IrNaK₂H₆ (Fm-3m, #225), (110) surface, 11.3 Å thick film by LDA → electron affinity 2.4 eV
RhSbO₄ (P2₁/c, #14), (010) surface, 6.9 Å thick film by r²SCAN+rVV10 → electron affinity 5.7 eV
La₂MgSiO₆ (I4/m, #87), (100) surface, 8.0 Å thick film by PBEsol+D3(BJ) → electron affinity 2.3 eV
In₂TeSe (Cm, #8), free-standing 2D crystal, layer count 4 by r²SCAN+D3(BJ) (remark: doubtful) → electron affinity 4.3 eV
BaCaSn, (001) film, about 10 Å thick, with Mg for the outermost Ba by HSE06 → electron affinity 2.9 eV
VSiO₃, slab cut parallel to the (001) plane, ~10 Å thick, indexed on the ordered crystal's axes, outermost O replaced by Se by r²SCAN → electron affinity 4.8 eV
SrBaSbI (R3m, #160), (11-20) surface, 4.9 Å thick film by HSE06 → electron affinity 2.1 eV
Cs2NbSeCl5 (I4mm), (100) surface, 3.6 Å film by GAM → electron affinity 4.3 eV
Pb₂CaO₂Cl₂, Sn incorporated on the Pb sublattice in a sheet, 1 in every 10 substituted by HSEsol (remark: doubtful) → electron affinity 3.0 eV
HgCd₂SSe₂ (P3m1, #156), (11-20) surface, 10.6 Å thick film by r²SCAN → electron affinity 4.5 eV
brookite titanium dioxide, (010) surface, 13.8 Å thick film by PBEsol → electron affinity 5.5 eV; vs experiment: TiO2 (rutile, P42/mnm): electron affinity 4 eV
CdPbBr₂I₂ (C2/m, #12), free-standing 2D crystal, layer count 3 by LDA → electron affinity 4.3 eV
Tl₂PdBr₂Cl₄ (I4/mmm, #139), (100) surface, 13.9 Å thick film by HSEsol → electron affinity 6.1 eV
Rb4BeP2, (11-20) film, about 9 Å thick (on the ordered crystal's own axes), with Mg for the outermost Be by HSEsol → electron affinity 2.1 eV
Mo₂SeS₃ (Pm, #6), free-standing 2D crystal, 1-layer-thick film by HSE06+D3 (remark: doubtful) → electron affinity 4.2 eV
CaKSbI₆ (P312, #149), (11-20) surface, 7.8 Å thick film by r²SCAN → electron affinity 3.9 eV